Calculated properties

carbon (space group Fd-3m), undissociated screw dislocation, Burgers vector 1/2⟨110⟩, line along ⟨110⟩, core structure: glide set, reconstructed with a double period, dipole array with cores 12 Å apart
functional: dielectric-dependent r2SCAN hybrid on r2SCAN geometries
remark: the same calculation in r2SCAN missed its lab check; the lowest structure's cores lie off even spacing, which raises its energy a little
core energy above that of the lowest structure in r2SCAN: 0.179 eV/Å

CdTe (space group F-43m), 30° Shockley partial, Burgers vector 1/6⟨112⟩, line along ⟨110⟩, glide plane (111), core structure: glide set, unreconstructed, dipole array with cores 22 Å apart
functional: HSE06 on r2SCAN geometries
remark: the same calculation in r2SCAN missed its lab check
core energy above that of the lowest structure in r2SCAN (mean of the Cd and Te cores): 0.002 eV/Å